DFT results

With r²SCAN+rVV10, we obtain for LaEuAsSe (space group P4/mmm) (face: (0 0 1)) an A({001})/A_total from the Wulff construction of 34 %.